rev-vdW-DF2 run on θ-TaN(0001), with a full layer of NH in the places of the next N, band of the N-H stretch of NH bonded to three Ta (12 modes per cell), cell covering 0.9 square nanometres (remark: an idealized termination) finished: average length of the stretching bonds = 1.023 angstrom
DFT (PBEsol) run on α-cristobalite SiO2(101) surface with 4.9 single silanol groups per nm², band of the O-H stretch of hydrogen-bonded OH bonded to Si (the highest in wavenumber of 3 such; one mode per cell) at the reacting site after the step O-H* + Si(nPr)(OMe)3 → O-Si(OMe)3* + C3H8, cell covering 1.6 square nanometres (remark: the product may have lower forms) finished: average length of the stretching bonds = 0.991 angstrom
r²SCAN+rVV10 run on bare Ru(0001), band of the symmetric Ru-C stretch of CH3 bonded to three Ru (2 modes per cell) at the reacting site before the step AlMe2* → AlMe* + Me* (earlier: AlMe3 monomer dissociates at its bond to Me), 1.0 nm² cell (remark: one Me had left the Al atom beforehand, which the equation doesn't show; other bonds also changed, which the equation doesn't show) finished: average length of the stretching bonds = 2.288 angstrom, axial component of the bond's Cartesian interatomic force constant = 2.4 eV/Å²
DFT (PBEsol) run on bare Ir(111) surface, band of the C-H stretch of CH3 bonded to N (the 2nd highest in wavenumber of 3 such; one mode per cell) at the reacting site before the step NMe2* + H* → HNMe2 (earlier: HNMe2 dissociates at a bond to H), cell covering 1.0 square nanometres finished: average length of the stretching bonds = 1.120 angstrom